| crystal | symmetry | case | functional | remark | result |
|---|---|---|---|---|---|
| free-standing Hf0.5Zr0.5O2 slab (parent phase: polar orthorhombic Pca21, orientation: (100), cation layers: 6) | - | unpassivated surfaces, lateral cell optimized, polar direction c, Hf and Zr ordered in alternate layers, areas and face polarities refer to the film as cut | r2SCAN+rVV10 | this method missed its lab check; the film left that phase as it relaxed, and what it became depends on the search | (d_1,2 − d_bulk)/d_bulk for cation planes numbered from the +P face -7.5 %; (d_2,3 − d_bulk)/d_bulk for cation planes numbered from the +P face 8.8 %; (d_3,4 − d_bulk)/d_bulk for cation planes numbered from the +P face -8.0 %; (d_4,5 − d_bulk)/d_bulk for cation planes numbered from the +P face 8.8 %; (d_5,6 − d_bulk)/d_bulk for cation planes numbered from the +P face -7.5 % |
| cuprite copper(I) oxide | - | N_O, μ_tot(q = +1) = 2 μB, μ_tot(q = 0) = 1 μB | DD-r2SCAN | the carrier changes its orbital on the way; from an extrapolated curve; such barriers missed their lab check, and real ones can be far lower | classical hole-capture energy barrier from the crossing of the configuration-coordinate curves, initial charge 0 0.01 eV |
| glassy As2Se3 | - | reaction As-As + HF → As-F + H-As of one molecule with one As-As bond, typical homopolar bond of 2.52 Å, target As with 2 Se and 1 As neighbours, departing As with 2 Se and 1 As making 93° and 106° with the bond | rev-vdW-DF2 on r2SCAN+rVV10 geometries | the same calculation in r2SCAN+rVV10 missed its lab check on reaction energies; a learned potential made the glass | overall reaction energy from the free gas molecule and guest-free glass to the product (negative if downhill) 0.49 eV |
| monoclinic ZrO2 | P21/c | Mg on Zr's site next to N on O's site, charge +2, spin 1/2, on the O site with 3 Zr at a mean 2.09 Å, about C1 symmetry, nucleus: Mg with 4 O at 1.94 to 2.03 Å and 1 N at 2.03 Å, part of the defect, 2.03 Å from the atom with the most spin | HSE06 hybrid DFT | - | ²⁵Mg quadrupolar coupling constant CQ 13.0 MHz; asymmetry of the EFG tensor 0.61; atomic spin population (Voronoi partitioning) 0.022 electrons; s contribution to the site's PAW-sphere spin magnetisation 0.005 electrons; p contribution to the site's PAW-sphere spin magnetisation 0.006 electrons; d-orbital spin population in the atom's PAW sphere 0.003 electrons |
| clean anatase TiO2 (001) slab | - | etch step CHF3(g) → CF2 (near the surface, with no covalent bond to it) + F (on 1 Ti) + H (on 1 O), with the surface's Ti-O parted (CHF3 breaking its C-F bond), lateral cell area of 1.28 nm² | r2SCAN+rVV10 | not checked against measurements; a higher saddle may lie on the way; other bonds change too; the saddle covers only a later part of the step; the saddle covers only part of the step; the surface is metastable, as it has a lower form | reverse activation energy 0.17 eV |
| clean (001)-oriented monoclinic HfO2 surface | - | F atom (bonded to 2 Hf of the surface; F-surface Hf 2.06 to 2.16 Å) of reacted ClF3 (split into ClF (on O) and 2 × F (on Hf)), adsorbate coverage of 0.95 per nm² | PBEsol ΔSCF on r2SCAN+rVV10 geometries | its lab check passed, but had no case like this; the surface is metastable, as it has a lower form; other products may be lower | F 1s core ionization energy (relative to the vacuum level of the surface with no adsorbate, calibrated using one experimental peak) 690.45 eV |
| cubic platinum dialuminide | #225 | unsupported (100) film with a thickness of 0.79 nm, made, 5 atomic layers, symmetric Al termination | r2SCAN meta-GGA | not checked against measurements | formation energy per atom relative to the bulk compound at 0 K (chemical potential of excess atoms taken from aluminum metal) 0.379 eV/atom; nominal-area surface energy γ (0 K, excess atoms at the chemical potential of bulk Al metal) 1.39 J/m² |
| a shorted capacitor of polar (Pca21) Hf0.5Zr0.5O2 (001) between Ta-ended TaN(111) electrodes | - | 8 cation planes thick, ordered alloy, rock-salt TaN strained to fit the film, abrupt single-domain model, polarization counted from cubic fluorite, with 1/2 O added and 1/2 H added for each outermost cation at its top interface, polarized away from the top interface, at the interface that the polarization points toward | r2SCAN+rVV10 | not checked against measurements; an electrode reconstructed | out-of-plane separation Δz between the film's outermost cations and the electrode's terminating plane 2.52 Å; rumpling of the electrode's first atomic plane 0.42 Å; areal Bader charge density of the nearer half of the electrode 1.37 e/nm²; average Bader charge per O atom in the film's outermost O layer -1.32 e; maximum protrusion of film oxygen beyond the film's outermost cations 1.00 Å |
| gaseous SbCl2(NHtBu) | - | name: (tert-butylamido)dichloroantimony | G0W0@ωB97X-D3(BJ)//ωB97X-D3(BJ) | not checked against measurements | ionization energy of occupied level 14, counted from the highest, degenerate levels grouped 14.6 eV; ionization energy of occupied level 15, counted from the highest, degenerate levels grouped 15.7 eV; ionization energy of occupied level 16, counted from the highest, degenerate levels grouped 16.5 eV; ionization energy of occupied level 17, counted from the highest, degenerate levels grouped 18.0 eV; ionization energy of occupied level 18, counted from the highest, degenerate levels grouped 19.0 eV; ionization energy of occupied level 19, counted from the highest, degenerate levels grouped 22.8 eV |
| Cl_O defect in amorphous InGaZnO4 | - | oxygen position formerly bound to one gallium (1.83 Å) and two zinc atoms (1.93, 1.96 Å) | DD-PBE0 | a learned potential made the glass; not checked against measurements; one site in one model; includes a lasting rearrangement of the glass | reaction energy for filling the oxygen vacancy with ½Cl2 (charge state 0 → +1, Fermi level at the CBM, negative if favorable) -2.86 eV; reaction energy for filling the oxygen vacancy with ½Cl2 (charge state +2 → +1, Fermi level at the CBM, negative if favorable) -3.03 eV |
| SiH3N(CH3)2(ads) → N(CH3)2(ads) + SiH3(ads) on Si-terminated WSi2(112) (tetragonal phase) precovered with 12.9×10¹⁴ O atoms/cm² | - | simulation cell of 1.24 nm² in the surface plane | rev-vdW-DF2 | the surface itself rearranges; may include a further rebuilding of the surface | stretched N-Si bond length in the TS geometry (bond breaking) 2.40 Å; magnitude of the imaginary frequency at the transition state in the rigid-slab approximation 207 cm-1; net atomic Bader charges summed over the adsorbate in the transition state -0.26 e; E_ZPE(TS) − E_ZPE(IS) -0.08 eV |
| In-Ga-Zn oxide (amorphous, 10:1:1 metal atomic ratio) | - | In atom (with a share of the trapped electrons; neighbours O at 2.17, 2.17, 2.21 and 2.22 Å; nearest metal In at 2.96 Å; 1.8 Å from the defect) at an O vacancy holding one H (charge -1; as H on metal; the missing O was bonded to 3 In; nearest metals In at 1.8 Å, In at 2.2 Å, In at 2.2 Å, In at 2.9 Å and In at 3.6 Å) | r2SCAN meta-GGA | a learned potential made the glass; it may ionize in a larger cell; metals trap two of the electrons, and in HSE06 such forms are almost never as stable as charge +1 | change in s-orbital occupation in the atomic sphere relative to the same atom in the defect-free structure 0.09 |
| missing In atom near the interface of Al2O3 on In0.5Ga0.5As(001) terminated by cations | - | 6.4 Å into the In0.5Ga0.5As from interface 2, the lower cation-terminated (001) face of In0.5Ga0.5As against Al2O3, at a site bonded to 4 As | HISS | one site in one model; the same calculation in HSE06 missed its lab check | effective electron correlation energy, U_eff, of the defect in charge state -2 0.50 eV |
| amorphous ternary oxide containing gallium and zinc in a mole ratio of 2 to 1 | - | O atom (neighbours Ga at 1.81 Å (which has 4 O), Zn at 1.91 Å (4 O), Zn at 1.94 Å (4 O)), melt-quench model no. 1, without defects, 1 eV smearing, energy calibration from the experimental ZnO peak position | r2SCAN with a full core hole | not checked against measurements; a learned potential made the glass | O K-edge absorption cross section at the 1st of 3 peaks 1.05 Mb; O K-edge XANES peak height (absolute cross section, 2nd of 3 peaks) 0.92 Mb; σ_peak (O K-edge XAS, peak 3 of 3) 0.40 Mb |
| In-Ga-Zn oxide (amorphous, 4:1:1 metal atomic ratio) | - | O atom (bonded to 3 In; to 4 In without the defect; 3.02 Å from the defect) at an O vacancy holding one H (charge -1; as H on metal; the missing O was bonded to 3 In; nearest metals In at 2.0 Å, In at 2.1 Å, In at 2.3 Å, In at 3.1 Å and In at 3.3 Å) | r2SCAN meta-GGA | such values missed their lab check; a learned potential made the glass; metals trap two of the electrons, and in HSE06 such forms are almost never as stable as charge +1; includes a lasting rearrangement of the glass | ¹⁷O quadrupolar coupling constant C_Q 4.69 MHz; asymmetry ηQ of the quadrupole coupling tensor 0.53 |
| reactant-side complex (gas-phase oxidative addition, PtCl2(CO) + Cl2 → PtCl4(CO)) | - | spin singlet | r2SCAN-D4//ωB97X-D3(BJ) | not checked against measurements | enthalpy change from the free reactants at 298 K -76.2 kJ/mol |
| loss of one H atom from adsorbed HCHO to the Ru(0001) surface, leaving HCO* and H*, at a CH3 precoverage of 5.9 per nm² | - | simulation cell of 1.02 nm² in the surface plane | RPBE//rev-vdW-DF2 | any barrier to entering the layer is left out | transition-state energy referenced to the vapor-phase reactant -0.20 eV |
| CaF2(111) | - | reaction Ca(C2H5)* + F* + Zn(C2H5)2(g) → Ca(C2H5)2* + ZnF(C2H5)(g) at a top Ca atom (originally bonded to 7 F), 1.52 nm² cell | r2SCAN+rVV10 | not checked against measurements | energy of reaction for ligand uptake 2.03 eV |
| oxygen vacancy near the a-La2O3/a-SiO2 interface | - | 1.2 Å into the amorphous SiO2 from interface 1, total charge +1, reaction: Si-H-Si → Si-Si + H on a nearby anion | r2SCAN meta-GGA | one path at one site in one model; an end point may not be fully relaxed; not checked against measurements | activation barrier in the forward direction 1.99 eV |
| CH3CCHCCH2 on Al-terminated Ni2Al3(10-11) | - | - | rev-vdW-DF2 | - | shortest adsorbate-to-substrate C–Al bond distance 2.02 Å; max. C-C bond length (adsorbate) 1.53 Å |
| In-Ga-Zn oxide (amorphous, 2:3:1 metal atomic ratio) | - | O atom (neighbours Ga at 1.90 Å (which has 5 O), Ga at 1.99 Å (5 O), In at 2.22 Å (6 O), In at 2.37 Å (6 O)), melt-quench model no. 2, without defects, 1 eV smearing, energy calibration from the experimental ZnO peak position | LAK with a full core hole on r2SCAN geometries | such values missed their lab check; a learned potential made the glass | oxygen K-edge XAS onset (0.25 Mb cross-section threshold) 532.57 eV; centre of gravity of the oxygen K-edge X-ray absorption spectrum over 528–548 eV 538.67 eV; location of the 1st of 3 maxima in the O K-edge absorption cross-section 534.1 eV; position of the 2nd of 3 oxygen K-edge absorption peaks 538.4 eV; position of the 3rd of 3 oxygen K-edge X-ray absorption peaks 543.4 eV |
| complex of one oxygen vacancy and 2 hydrogen atoms near the interface of orthorhombic-phase Hf0.5Zr0.5O2(100) on amorphous SiO2 | - | within orthorhombic-phase Hf0.5Zr0.5O2 at a distance of 3.0 Å from interface 1 | HSE06 hybrid DFT | one site in one model; a nearby site is lower; a lower state of another sort isn't counted; not checked against measurements | EB (positive = exothermic binding) from 2 atomic H, same charge +2 on both sides of the reaction 4.42 eV |
| α-aluminum oxide | - | (Ga_Al–Mg_Al) defect complex, charge 0, spin 1/2, about C1 symmetry, nucleus: O with 3 Al at 1.87 to 2.01 Å and 1 Ga at 1.89 Å, 2.85 Å from the atom with the most spin | HSE06 hybrid DFT | - | ¹⁷O HFC principal value Aii (lowest in magnitude) 4.18 MHz; ¹⁷O HFC principal value Aii (second largest in magnitude) 4.37 MHz; principal component of A(¹⁷O) with the largest absolute value -9.20 MHz; core contribution to the ¹⁷O Fermi contact term 3.50 MHz |
| CN(a) → C(a) + N(a) step on a NiAl(100) slab with Al termination | - | - | r2SCAN+rVV10//rev-vdW-DF2 | not checked against measurements | reaction energy for separately adsorbed reactants and products -1.33 eV |